Br1 Lu2 O4 Sc1 (Cmcm) by DFT-PBE → enthalpy of formation -3.25 eV/atom
Nb3C2 (P-3m1) by DFT (r2SCAN) → enthalpy of formation -0.58 eV/atom